DFT results

formula  symmetry  functional  remark  result  measured
Co2 F6 K1  P2_1/m  r2SCAN+U  -  volume 13.7 Å³ per atom  -
Mn4 S8 V1  F-43m  r²SCAN  -  volume 18.9 Å³ per atom  -
Li1 Na2 O4 P1  Cmc2_1  r²SCAN  -  high-frequency dielectric constant ε∞ (r2SCAN) 2.27  -
Ga2 S2 Te1  I4_1md  DD-RSH-CAM with spin-orbit coupling  -  calculated bandgap energy 3.36 eV  -
I3 V1  P6_3/mcm  r2SCAN+rVV10  -  mass density 5.11 g/cm³; decomposition energy ΔEd (compound minus competing phases) 15 meV/atom; cohesive energy Ec 3.01 eV per atom; density of states at the Fermi level 0.26 per eV per atom  I3 V1 (phase not stated): density 5.14 g/cm³ (293 K, pycnometry)
Al2 Mg1 N4 Zr1  I-4  G0W0@r2SCAN  -  calculated difference between the direct and fundamental G0W0 band gaps without excitonic effects 0.09 eV  -
Ba1 Fe4 O8 Sr1  P312  r2SCAN+U  -  ΔHf -2.11 eV per atom  -
elpasolite Rb2NaVF6  -  r2SCAN+U  -  mass density 3.96 g/cm³; decomposition energy ΔEd (compound minus competing phases) -54 meV/atom  density 3.92 g/cm³ (elpasolite, powder)
Ba3 C16 Ni4  Fmmm  r2SCAN+rVV10  the magnetic order is undecided  largest atom-resolved magnetic moment 0.72 Bohr magnetons; magnetic polarization J 0.06 T; absolute value of the spin polarization at EF 32 %  -
RaZn2As2  I4/mmm  r²SCAN  -  mass density 7.02 g/cm³; decomposition energy ΔEd (compound minus competing phases) 7 meV/atom; cohesive energy Ec 2.80 eV per atom  -
Ba1 Cu1 Lu1 S1 Te2  Cmcm  r²SCAN  -  net magnetization 0.00 Bohr magnetons per atom  -
Bi1 K1 Li2  R-3m  r²SCAN  -  mass density 3.68 g/cm³; cohesive energy Ec 2.17 eV per atom  -